{"formula": "monoclinic HfO2", "sg": "P21/c", "case": "Nb on Hf's site next to interstitial F, in its lowest form at each charge", "xc": "r2SCAN meta-GGA", "remark": "the supercell may bias an open shell's anisotropy; not checked against measurements", "lowest principal value of the force dipole tensor at defect charge q = +1, Fermi level at the top of the valence band (positive when it dilates the crystal) [eV]": -8.1, "middle eigenvalue of the elastic dipole tensor, charge state +1, EF at the valence band maximum (positive for lattice expansion) [eV]": -3.2, "largest principal elastic dipole component, q = +1, Fermi level referenced to and set at the VBM (positive sign for lattice dilation) [eV]": 3.0}